Computed values

We ran DFT (PBE) on a Nb2Cr2CN(110) slab in P4mm (8.5 Å film) (remark: doubtful) and found that its calculated energy band gap is 0.00 eV.

When SnGeSeTe in Cm is calculated with hybrid DFT (HSE06) (remark: doubtful: the gap is so narrow that the bands may be crossed or inverted), the calculated E_g (direct) is 0.298 eV.

When In6Ga4P6SbAs3 in Pm is calculated with DFT (PBE), the energy relative to the composition-weighted average of In3Ga2P3As2 and In3Ga2P3Sb2 in their Cm forms is -2.322 meV atom⁻¹.

When the neutral N self-interstitial in InScN2 in Cm (36-atom cell, from the pure elements) is calculated with DFT (PBEsol), the E_form is 2.50 eV.

When In2Al5GaAs8 in Imm2 is calculated with DFT (r2SCAN), the CBM effective mass is 0.14 m₀.

We ran DFT (PBEsol) on the (110) surface of rock-salt NbC in Fm-3m (11.0 Å film) and found that its work function Φ is 3.95 eV. Measurements on NbC (Fm-3m) find a work function of 4.02 eV (298 K).

We ran DFT (r2SCAN) on a neutral Bi vacancy (site 2 of 3) in PtBi2 in P31m (27-atom cell) and found that its mean radial shift ⟨Δr⟩ of the defect's first neighbours (negative if inward) is -0.013 Å and its largest displacement magnitude among host-lattice atoms is 0.219 Å.

When ScAuGa in P63mc is calculated with DFT (PBE), the cell volume per atom is 18.6 Å^3/atom.